The (20-25) surface plane of Sr2Pd3In (R-3m, rhombohedral) was studied in r²SCAN, where its surface energy equals 0.8 J/m2.
The (0001) surface plane of 2H-WSe2 was studied in r²SCAN+D4, where its ionization potential equals 5.2 eV. In experiments on it, the ionisation energy is 5.3 eV ((0001) face, photoemission).
The (021) surface plane of BeSnAsP (Cc, monoclinic) was studied in r²SCAN, where its surface energy equals 0.9 J/m2.
Within r²SCAN, Sr3Sn5O12 (Ia-3d, cubic) is found to have a least plasma energy over polarisations of 1.31 eV, a ratio of the second-greatest to the greatest of the three principal plasma energies of 1, a share of sunlight that a flat surface absorbs of 71 %, a transmittance of daylight through a film 10 nm thick of 97 %, a plasmonic quality −ε1/ε2 at 633 nm of 0.00 and a reflectance at 633 nm of 3 %.